At the r2SCAN level, a neutral vacant arsenic site in Y<sub>10</sub>Ga<sub>3</sub>As<sub>3</sub> (space group P-62m, No. 189) (32-atom host supercell) shows an average outward relaxation of the first-neighbor shell around the defect of 0.019 Å and a maximum atomic displacement in the host lattice of 0.127 Å. According to r2SCAN, a neutral vacant magnesium site (site 3 of 3) in CaMg<sub>5</sub>Sc<sub>4</sub> (space group P4/mmm, No. 123) (40-site supercell, all Δμ = 0 relative to the elemental phases) has a formation enthalpy of 1.9 eV. According to LDA, a rhodium-for-germanium substitution (site 2 of 2) in GeSe<sub>2</sub> (space group Fdd2, No. 43) (1-in-12 replacement) (remark: doubtful: it includes the strain energy of another functional's geometry) has a substitutional energy of 0.8 eV. According to LDA, the (110) surface of Y8Zn2In (space group C2/m) (14.4 Å film) (remark: doubtful: it includes the strain energy of another functional's geometry) has a surface formation energy of 1.4 J/m^2. At the PBEsol level, Ag substituting for Ru in Ru2B3 (space group P63/mmc) (1 in 16) shows a DOS within ~0.4 eV of E<sub>F</sub> of 0.234 states/eV per atom. According to rev-vdW-DF2, Pd<sub>3</sub>Ni<sub>3</sub>GeSi<sub>5</sub> (space group P4mm, No. 99) has a DOS within ~0.4 eV of E<sub>F</sub> of 0.311 states/eV per atom. According to GFN1-xTB (tight binding), ZrW2MoSe5S3 (space group Pm) (remark: doubtful: it relaxed to a cell whose proportions differ from the given one's by over 8%) has a cell volume per atom of 19 Å³ per atom. At the r2SCAN level, a neutral vacant zinc site (site 1 of 2) in MgIr<sub>4</sub>Zn<sub>2</sub>Ga (space group P4/mmm, No. 123) (32-atom host supercell) shows a DOS within ~0.4 eV of E<sub>F</sub> of 0.670 states/eV per atom.